WMo3S8 [Pmm2], neutral Mo vacancy defect (site 2 of 3), 24 atoms/cell; PBE+D3(BJ) (remark: doubtful: the moment doesn't fit the electron count, so bands are partly filled on this k-mesh); net spin moment of the cell: 1.811 μB; largest spin moment on one atom: 0.245 μB
Au2BrCl [I4_1md]; PBE; energy of formation: -0.22 eV per atom
TiSnSiO6 [P1]; r²SCAN (remark: doubtful); hole mass (harmonic mean over directions): 3.771 m_e
Ta2AsP [Imm2], Hf replacing Ta (next to 2 As and 4 P), 25% Hf-doped; vdW-DF-C09 (remark: doubtful); density of states within about 0.4 eV of the Fermi level: 0.418 states/eV per atom
Hf2NbCN2 [P3m1], neutral Nb vacancy defect, 24 atoms/cell; optB88-vdW; density of states within about 0.4 eV of the Fermi level: 0.185 states/eV per atom
Mo2WS6 [Cm]; HSE06@PBE; theoretical band gap: 1.32 eV
MoSi2-type Au2Al(001), 8.8 Å slab; PBE; work function: 4.70 eV
FeB-type hafnium monosilicide(100), 13.8 Å slab; PBE; mean distance to the nearest neighbour: 2.570 Å; distance between the film's outermost nuclei: 12.14 Å; shortest distance between two atoms: 2.440 Å
LaRh3B [Pm-3m]; PBEsol (remark: doubtful); density of states within about 0.4 eV of the Fermi level: 0.529 states/eV per atom
barium pernitride(010) [C2/c], 4.4 Å slab; optB88-vdW; work function: 1.50 eV
MgScGaO4 [R3m]; revTPSS (remark: doubtful); hole mass (harmonic mean over directions): 1.417 m_e
Ba2LaCu2TaO8 [P4/mmm]; PBE; density of states within about 0.4 eV of the Fermi level: 0.159 states/eV per atom